Calculated properties

[r2SCAN on rescaled PBEsol geometries] Co [P6₃/mmc, #194], suspended (112̄0)-oriented film, 0.74 nm in thickness,, 6 atomic layers (remark: not checked against measurements): excess energy with respect to bulk at 0 K = 0.437 eV per atom, excess energy per unit nominal surface area at 0 K = 2.45 J m⁻²
[RPBE on rescaled r2SCAN geometries] TiN [Fm-3m], free-standing 0.45 nm thick (110) film, 3 atomic layers (remark: not checked against measurements): excess energy with respect to bulk at 0 K = 0.676 eV per atom, excess energy per unit nominal surface area at 0 K = 2.52 J m⁻²
[r2SCAN] IrSi [Pnma], free-standing 0.42 nm thick (101) film, 6 atomic layers, both faces Ir-terminated and cut 0.21 Å above the next Si layer (remark: not checked against measurements; partly reconstructed from the ideal cut): excess energy with respect to bulk at 0 K = 0.836 eV per atom, excess energy per unit nominal surface area at 0 K = 1.96 J m⁻²
[r2SCAN] Ag [Fm3̄m, #225], free-standing [100] NW (diameter 1.31 nm), 32 atoms per repeat (remark: not checked against measurements): excess energy with respect to bulk at 0 K = 0.365 eV per atom, excess energy per unit nominal surface area at 0 K = 1.11 J m⁻²
[r2SCAN] Cu [Fm-3m], free-standing 1.15 nm diameter [110] nanowire, 23 atoms per repeat (remark: not checked against measurements): excess energy with respect to bulk at 0 K = 0.437 eV per atom, excess energy per unit nominal surface area at 0 K = 1.76 J m⁻²
[PBEsol on rescaled r2SCAN geometries] Al₃Sc [Pm3̄m, #221], free-standing [111] NW (diameter 1.68 nm), 92 atoms per repeat, as Al69Sc23 (remark: not checked against measurements): excess energy with respect to bulk at 0 K = 0.427 eV per atom, excess energy per unit nominal surface area at 0 K = 1.70 J m⁻²
[PBEsol] CoAl [Pm3̄m, #221], free-standing [110] NW (diameter 0.46 nm), 6 atoms per repeat, as Al3Co3 (remark: not checked against measurements; partly reconstructed from the ideal cut): excess energy with respect to bulk at 0 K = 1.742 eV per atom, excess energy per unit nominal surface area at 0 K = 2.88 J m⁻²
[RPBE on rescaled r2SCAN geometries] Ru [P63/mmc], free-standing 0.49 nm diameter [0001] nanowire, 6 atoms per repeat (remark: not checked against measurements): excess energy with respect to bulk at 0 K = 1.949 eV per atom, excess energy per unit nominal surface area at 0 K = 2.78 J m⁻²
[RPBE on rescaled r2SCAN geometries] RhAl [Pm-3m], free-standing 2.32 nm thick (110) film, 11 atomic layers (remark: not checked against measurements): excess energy with respect to bulk at 0 K = 0.117 eV per atom, excess energy per unit nominal surface area at 0 K = 1.60 J m⁻²
[RPBE on rescaled r2SCAN geometries] NiAl [Pm3̄m, #221], free-standing [100] NW (diameter 0.79 nm), 12 atoms per repeat, as Al6Ni6 (remark: not checked against measurements): excess energy with respect to bulk at 0 K = 0.707 eV per atom, excess energy per unit nominal surface area at 0 K = 1.84 J m⁻²
[RPBE on rescaled r2SCAN geometries] CuAl₂ [I4/mcm, #140], suspended (100)-oriented film, 0.8 nm in thickness,, 8 atomic layers, both faces Al-terminated and cut 1.09 Å above the next Al layer (remark: not checked against measurements): energy per atom relative to the bulk crystal at 0 K (excess atoms referenced to Al metal) = 0.232 eV per atom, surface energy per nominal area at 0 K (excess atoms referenced to Al metal) = 0.99 J m⁻²
[RPBE on rescaled r2SCAN geometries] MoSi₂ [I4/mmm, #139], free-standing [001] NW (diameter 1.02 nm), 48 atoms per repeat, as Mo16Si32 (remark: not checked against measurements): excess energy with respect to bulk at 0 K = 0.681 eV per atom, excess energy per unit nominal surface area at 0 K = 2.05 J m⁻²
[PBEsol on rescaled r2SCAN geometries] Mo [Im3̄m, #229], suspended (110)-oriented film, 0.22 nm in thickness,, 1 atomic layer (remark: not checked against measurements; the relaxation wasn't fully converged): excess energy with respect to bulk at 0 K = 3.145 eV per atom, excess energy per unit nominal surface area at 0 K = 3.64 J m⁻²
[PBEsol on rescaled r2SCAN geometries] TaAs [I41md], free-standing 0.62 nm diameter [100] nanowire, 6 atoms per repeat, as Ta3As3 (remark: not checked against measurements): excess energy with respect to bulk at 0 K = 1.040 eV per atom, excess energy per unit nominal surface area at 0 K = 1.51 J m⁻²
[RPBE on rescaled r2SCAN geometries] CoSi₂ [Fm3̄m, #225], suspended (111)-oriented film, 3.07 nm in thickness,, 30 atomic layers, both faces Si-terminated and cut 0.77 Å above the next Co layer (remark: not checked against measurements): excess energy with respect to bulk at 0 K = 0.069 eV per atom, excess energy per unit nominal surface area at 0 K = 1.33 J m⁻²
[RPBE on rescaled r2SCAN geometries] RuAl [Pm3̄m, #221], free-standing [100] NW (diameter 1.17 nm), 24 atoms per repeat, as Al12Ru12 (remark: not checked against measurements): excess energy with respect to bulk at 0 K = 0.676 eV per atom, excess energy per unit nominal surface area at 0 K = 2.32 J m⁻²
[r2SCAN] NbP [I4₁md, #109], free-standing [100] NW (diameter 1.21 nm), 24 atoms per repeat, as Nb12P12 (remark: not checked against measurements; magnetic here, unlike the bulk, perhaps spuriously): excess energy with respect to bulk at 0 K = 0.795 eV per atom, excess energy per unit nominal surface area at 0 K = 2.40 J m⁻²
[r2SCAN] NbSi₂ [P6₂22, #180], suspended (0001)-oriented film, 0.88 nm in thickness,, 4 atomic layers (remark: not checked against measurements): excess energy with respect to bulk at 0 K = 0.490 eV per atom, excess energy per unit nominal surface area at 0 K = 2.36 J m⁻²
[r2SCAN] NbAs [I4₁md, #109], free-standing [100] NW (diameter 0.44 nm), 3 atoms per repeat, as NbAs2 (remark: not checked against measurements; magnetic here, unlike the bulk, perhaps spuriously): energy per atom relative to the bulk crystal at 0 K (excess atoms referenced to gray arsenic) = 1.390 eV per atom, excess energy normalised to nominal surface area (T = 0 K, μ of extra atoms taken from grey As) = 1.39 J m⁻²
[RPBE on rescaled r2SCAN geometries] W [Im3̄m, #229], suspended (110)-oriented film, 0.67 nm in thickness,, 3 atomic layers (remark: not checked against measurements): excess energy with respect to bulk at 0 K = 0.957 eV per atom, excess energy per unit nominal surface area at 0 K = 3.18 J m⁻²
[RPBE on rescaled r2SCAN geometries] Au [Fm3̄m, #225], suspended (111)-oriented film, 0.48 nm in thickness,, 2 atomic layers (remark: not checked against measurements): excess energy with respect to bulk at 0 K = 0.240 eV per atom, excess energy per unit nominal surface area at 0 K = 0.50 J m⁻²
[r2SCAN] TaP [I4₁md, #109], free-standing [100] NW (diameter 1.2 nm), 24 atoms per repeat, as Ta12P12 (remark: not checked against measurements; magnetic here, unlike the bulk, perhaps spuriously; not relaxed again in its lowest spin state): excess energy with respect to bulk at 0 K = 0.864 eV per atom, excess energy per unit nominal surface area at 0 K = 2.64 J m⁻²
[RPBE on rescaled r2SCAN geometries] WSi₂ [I4/mmm, #139], suspended (110)-oriented film, 0.68 nm in thickness,, 3 atomic layers (remark: not checked against measurements): excess energy with respect to bulk at 0 K = 0.530 eV per atom, excess energy per unit nominal surface area at 0 K = 2.11 J m⁻²
[PBEsol on rescaled r2SCAN geometries] Ni₂Si [Pnma, #62], suspended (100)-oriented film, 0.49 nm in thickness,, 12 atomic layers, both faces Ni-terminated and cut 0.63 Å above the next Ni layer (remark: not checked against measurements): excess energy with respect to bulk at 0 K = 0.569 eV per atom, excess energy per unit nominal surface area at 0 K = 2.12 J m⁻²